Calculated properties

rhombohedral Cu2MoCl6 (No. 148), under biaxial strain of -1.5% in the (0001) plane
functional: r2SCAN+D3(BJ)
electronic DOS in a window of about ±0.2 eV centered on the Fermi energy: 0.467 states/eV per atom
spin polarisation of the electronic states near the Fermi level: 99.95 %
maximum local spin moment: 2.026 μ_B
strain energy per atom: 2.757 meV per atom
half-trace of the in-plane stress tensor (compression negative): -1.242 GPa

GaAl4N2Sb3 (R3m)
functional: r2SCAN
electronic DOS in a window of about ±0.2 eV centered on the Fermi energy: 0.155 states/eV per atom